Calculated properties

compound; case; functional; remark; result
the reaction Si3H8* + Br* → SiH3SiH2SiH2* + HBr* on Si-terminated tetragonal MoSi2(112); -; RPBE//rev-vdW-DF2; not checked against measurements; reaction energy (each species adsorbed separately) 0.66 eV
non-crystalline HfO2 with 6.7 surface OH groups per square nanometer; "reaction O-[C5H13O2Si]* + MoO2Cl2 → O-MoOCl2(O[C5H13O2Si])* at a full inhibitor layer of trimethoxy(propyl)silane (bound by Si(nPr)(OMe)3 + H* → SiC5H13O2* + CH4O; 2.5 per nm²), surface cell area 1.19 nm²"; r2SCAN+rVV10; "not checked against measurements; one patch of a glass that a learned potential made"; reaction energy (from the separated reactants to the adsorbed products) -0.37 eV
PF3(ads) → PF2(ads) + F(ads) on Si-terminated CoSi2(111); -; r2SCAN+rVV10//rev-vdW-DF2; not checked against measurements; reaction energy (each species adsorbed separately) 0.10 eV
the reaction cyclo[C(CH3)N(CH3)SiHN(CH3)]* → cyclo[C(CH3)N(CH3)SiN(CH3)]* + H* on Ir(111); -; r2SCAN+rVV10//rev-vdW-DF2; not checked against measurements; reaction energy (each species adsorbed separately) 0.23 eV
decomposition of adsorbed CH3C(C)C(CH)CH3 to adsorbed CH3C(C)CCH3 and adsorbed CH on the Ru(0001) surface; -; rev-vdW-DF2; not checked against measurements; reaction energy (each species adsorbed separately) 0.05 eV
non-crystalline Al2O3 with 7.2 surface OH groups per square nanometer; reaction O-H* + PH3 → O-PH2* + H2, surface cell area 1.11 nm²; rev-vdW-DF2//r2SCAN+rVV10; "not checked against measurements; one patch of a glass that a learned potential made; other bonds change too; the slab has a lower form"; "reaction energy (from the separated reactants to the adsorbed products) -0.14 eV; reaction energy (from the separated reactants to the separated products) -0.07 eV; desorption energy of the gaseous product 0.07 eV"
the reaction SiH4* + Cl* → SiH3* + HCl* on Co/Si-terminated CoSi(100) precovered with 8.5 Cl per nm²; 1.17 nm² cell; optB88-vdW//rev-vdW-DF2; "not checked against measurements; the surface itself rearranges; the layer rearranges into a higher form than its reference, and a lower one may exist"; reaction energy (each species adsorbed separately) 0.06 eV
the reaction AlH(CH3)2F* + TiF3* → Al(CH3)2F* + TiHF3* on Al-terminated γ-TiAl(110); -; optB88-vdW//rev-vdW-DF2; this method puts whole depositions too far uphill; reaction energy (each species adsorbed separately) -0.49 eV